Computed values

Calculations on Sn2S3Se (space group P3m1) (-0.75% biaxial strain in the (0001) plane) with PBE+D3(BJ) yield an energy relative to the unstrained structure of 1.170 meV per atom and an avg. in-plane stress (+ = tension) of -1.081 GPa.
Calculations on AgLaO2 (space group P-6m2) (-3% biaxial strain parallel to (0001)) with PET-OMat-S (machine-learned potential) yield an energy relative to the unstrained structure of 14.31 meV per atom and an avg. in-plane stress (+ = tension) of -4.565 GPa.
With GFN1-xTB (tight binding), we obtain for ordered Hf0.25Ti0.75O2 (space group P2) (under uniaxial strain of +2% in the [001] direction, other dimensions fixed) an energy relative to the unstrained structure of 3.011 meV per atom and a uniaxial stress (tension positive) of 4.837 GPa.
With GFN1-xTB (tight binding), we obtain for a sheet of ordered W0.5Mo0.5Se2 (biaxial strain ε_∥ = -2.4%) an energy relative to the unstrained structure of 12.84 meV per atom and a mean in-plane stress (σ_xx + σ_yy)/2 (negative in compression) of -2.831 N/m.
With DFT-LDA, we obtain for B2AsSb (space group P-4m2) (+2% biaxial (001) strain at constant perpendicular cell length) an energy relative to the unstrained structure of 11.03 meV per atom and an avg. in-plane stress (+ = tension) of 5.531 GPa.
Calculations on Sn3CuAu2 (space group C2/m) (uniaxial strain ε = +2% along [010]) with GGA-PBEsol (remark: doubtful) yield an energy relative to the unstrained structure of 0.806 meV per atom.
With GGA-PBE, we obtain for In4NPAs2 (space group Pm) (+2.4% uniaxial strain along [010], other dimensions held) an energy relative to the unstrained structure of 4.130 meV per atom and a uniaxial stress (tension positive) of 2.259 GPa.
Calculations on Al4Ni3Co (space group P4/mmm) (+1.5% biaxial strain parallel to (001)) with EAM (force field) yield an energy relative to the unstrained structure of 0.636 meV per atom and an avg. in-plane stress (+ = tension) of 0.558 GPa.
Calculations on Cd6Se5Te (space group R3) (under uniaxial strain of +2% in the [0001] direction, other dimensions fixed) with MACE-MPA-0 (machine-learned potential) yield an energy relative to the unstrained structure of 2.540 meV per atom and a uniaxial stress (tension positive) of 1.290 GPa.
With GGA-PBEsol, we obtain for Cr2MoSi6 (space group C222) (+1% biaxial strain parallel to (010)) an energy relative to the unstrained structure of 3.522 meV per atom and an avg. in-plane stress (+ = tension) of 4.775 GPa.
With GGA-PBEsol, we obtain for Sn2NiPdAg4 (space group P-4m2) (shear strain of +4.5% between the [001] and [110] directions) an energy relative to the unstrained structure of 6.106 meV per atom and a shear stress τ of 2.491 GPa.
Calculations on TaPb2ScO6 (space group Pmm2) (+1% biaxial (001) strain at constant perpendicular cell length) with MACE-MPA-0 (machine-learned potential) yield an energy relative to the unstrained structure of 2.677 meV per atom and an avg. in-plane stress (+ = tension) of 2.936 GPa.
Calculations on MgKSb (space group P4/nmm) (-3% biaxial strain parallel to (001)) with DFT-LDA yield an energy relative to the unstrained structure of 10.56 meV per atom and an avg. in-plane stress (+ = tension) of -1.968 GPa.
Calculations on Co4MoTi (space group P-6m2) (shear strain of +1.2% between the [0001] and [1-100] directions) with SevenNet-l3i5 (machine-learned potential) yield an energy relative to the unstrained structure of 0.237 meV per atom and a shear stress τ of 0.521 GPa.
Calculations on α-cadmium indium selenide (under uniaxial strain of -3.6% in the [100] direction, other dimensions fixed) with PBE+D3(BJ) yield an energy relative to the unstrained structure of 5.860 meV per atom and a uniaxial stress (tension positive) of -1.848 GPa.
Calculations on CuAg2Co5 (space group P3m1) (-2.25% biaxial strain parallel to (0001)) with MACE-MPA-0 (machine-learned potential) yield an energy relative to the unstrained structure of 15.21 meV per atom and an avg. in-plane stress (+ = tension) of -8.775 GPa.